{"compound": "Sr2Cu", "space_group": "I4/mmm, tetragonal", "system": "(100) surface plane, slab thickness = 9.5 Å", "method": "DFT-LDA", "mean density of states in a window of roughly ±0.2 eV centred on EF [states/eV per atom]": 0.939}
{"compound": "CaAg2Zn2", "space_group": "I4/mmm, tetragonal", "method": "r2SCAN+D3(BJ)", "computed band-gap energy [eV]": 0.00}
{"compound": "Ca2CdAs2", "space_group": "Cmc21, orthorhombic", "system": "(110) surface plane, slab thickness = 12.4 Å", "method": "GAM", "EA [eV]": 2.66}
{"compound": "La2Pt4Ga3Si", "space_group": "C222, orthorhombic", "method": "r²SCAN", "length of lattice vector a [Å]": 5.958, "unit-cell parameter b [Å]": 6.359, "c-axis lattice parameter [Å]": 10.15}
{"compound": "Sr2NH (strontium nitride hydride)", "space_group": "Fd-3m, cubic", "method": "GGA-PBEsol", "Voigt–Reuss–Hill shear modulus [GPa]": 34.23, "Young's modulus (Voigt–Reuss–Hill average) [GPa]": 82.70, "stiffness matrix element C11 [GPa]": 91.39, "stiffness matrix element C12 [GPa]": 25.11, "stiffness matrix element C44 [GPa]": 34.98, "VRH Poisson's ratio": 0.208}
{"compound": "Au3Ag7Sn", "space_group": "P3m1, trigonal", "system": "neutral native Sn interstitial, 33-atom cell, chemical potentials of the pure elements", "method": "r2SCAN+SOC", "remark": "doubtful: it includes the strain energy of another functional's geometry", "formation enthalpy [eV]": -0.49}
{"compound": "AsSeCl", "space_group": "P63mc, hexagonal", "method": "HSE06+D3(BJ)", "computed band-gap energy [eV]": 1.68}
{"compound": "LiNbO2 (lithium niobite)", "space_group": "P63/mmc, hexagonal", "system": "Re replacing Li, on 1 of 8 sublattice sites", "method": "r²SCAN", "substitutional energy [eV]": 9.28}
{"compound": "CsSrF3", "space_group": "Pm-3m", "system": "K substituting for Sr, 1 in 8", "method": "r²SCAN", "net magnetic moment of the simulation cell (spin only) [μB]": 1, "maximum local spin moment [μB]": 0.162}
{"compound": "MoP", "space_group": "P3m1", "system": "Pb substituting for Mo, 1 in 18", "method": "HSE", "substitutional energy [eV]": 6.62}
{"compound": "In2GeTe6", "space_group": "C2/c", "method": "N12-SX", "computed band-gap energy [eV]": 1.12}
{"compound": "Ag2ZnSi2", "space_group": "C2/m, monoclinic", "method": "DFT-LDA", "mean density of states in a window of roughly ±0.4 eV centred on EF [states/eV per atom]": 0.330}
{"compound": "Ba2RuO2Se2", "space_group": "C2/m", "system": "(010) surface, 4.0 Å film", "method": "SevenNet-0 (machine-learned potential)", "surface energy γ [J/m2]": 0.35}
{"compound": "Ca2Ta25C27", "space_group": "Immm", "system": "close pair", "method": "CHGNet 0.3.0 (machine-learned potential)", "pair binding energy (negative = bound) [eV]": 0.330}
{"compound": "InAl4P2As3", "space_group": "Cm, monoclinic", "system": "(010) surface plane, slab thickness = 8.0 Å", "method": "HISS", "valence band maximum below the vacuum level [eV]": 6.23}
{"compound": "Sr2Ir2Si", "space_group": "C2/c, monoclinic", "system": "(100) surface plane, slab thickness = 9.6 Å", "method": "r²SCAN", "E_vac − EF [eV]": 2.78}
{"compound": "FeCo8", "space_group": "I4/mmm, tetragonal", "system": "(100) surface plane, slab thickness = 11.1 Å", "method": "PET-OMat-S (machine-learned potential)", "surface energy γ [J/m2]": 2.55}
{"compound": "SrHfO3 (strontium hafnate)", "space_group": "R-3c, rhombohedral", "system": "neutral Sr vacancy, 30-atom cell, chemical potentials of the pure elements", "method": "SevenNet-0 (machine-learned potential)", "remark": "doubtful: the cell's symmetry or starting geometry may have kept it from a lower structure", "formation enthalpy [eV]": 8.38}
{"compound": "TiHf5Zr3", "space_group": "P-62m, hexagonal", "method": "AM05", "average volume per atom [A^3/atom]": 21.2}
{"compound": "MgTiCuIn", "space_group": "P4mm, tetragonal", "method": "BEEF-vdW", "mean density of states in a window of roughly ±0.2 eV centred on EF [states/eV per atom]": 0.794, "⟨vF⟩ [10⁵ m/s]": 2.747}
{"compound": "Hf4SiC2", "space_group": "P21/m, monoclinic", "system": "neutral Si vacancy, 28-atom supercell", "method": "GGA-PBEsol", "mean density of states in a window of roughly ±0.4 eV centred on EF [states/eV per atom]": 0.479}
{"compound": "Hf3ZrCN2", "space_group": "R3m, rhombohedral", "system": "(11-20) surface plane, slab thickness = 8.0 Å", "method": "HSE", "computed band-gap energy [eV]": 0.00}
{"compound": "CdZn3Se2Te2", "space_group": "Pmm2", "system": "neutral Zn vacancy (next to 4 Te), 32-atom cell", "method": "HSE", "computed largest energy gap near the Fermi level [eV]": 1.572, "computed occupied-unoccupied gap [eV]": 0.000}
{"compound": "Hf2TiN2O3", "space_group": "Amm2, orthorhombic", "method": "PBEsol+DMFT", "largest local d moment surviving at long times in the paramagnet [μB]": 0.015, "maximum short-time (τ = 0) d-shell moment [μB]": 1.242}
{"compound": "Ta5Nb3Co8", "space_group": "Cm", "method": "MACE-MPA-0 (machine-learned potential)", "E_form [eV/atom]": -0.19}
{"compound": "PdAg3", "space_group": "P63/mmc, hexagonal", "method": "r²SCAN", "mean density of states in a window of roughly ±0.4 eV centred on EF [states/eV per atom]": 0.266}
{"compound": "Nb6Mo5Ge", "space_group": "C2/m, monoclinic", "system": "W replacing Mo (site 3 of 3), on 1 of 10 sublattice sites", "method": "r2SCAN-L", "mean density of states in a window of roughly ±0.4 eV centred on EF [states/eV per atom]": 0.631}
{"compound": "Hf2In5", "system": "thin (100)-oriented layer, approximately 10 Å thick, with Tl on the outermost In sites", "method": "HSE", "mean density of states in a window of roughly ±0.2 eV centred on EF [states/eV per atom]": 0.569}
{"compound": "K3In2Br5", "space_group": "I4/mmm", "system": "neutral In-on-K antisite (site 1 of 2), 30-atom cell, from the pure elements", "method": "r2SCAN+rVV10", "remark": "doubtful: it includes the strain energy of another functional's geometry", "formation enthalpy [eV]": 2.66}
{"compound": "InSnSb", "space_group": "P3m1", "system": "Ga substituting for Sn, 11.1% Ga", "method": "GGA-PBEsol", "mean density of states in a window of roughly ±0.4 eV centred on EF [states/eV per atom]": 0.451}
{"compound": "CsClF6", "space_group": "R-3, rhombohedral", "system": "neutral Li interstitial defect, 24-atom supercell", "method": "GGA-PBEsol", "remark": "doubtful", "computed largest energy gap near the Fermi level [eV]": 1.051}
{"compound": "BaH2TeO2F4", "space_group": "Pmn21, orthorhombic", "system": "(100) surface plane, slab thickness = 8.2 Å", "method": "HSE", "surface energy γ [J/m2]": 0.15}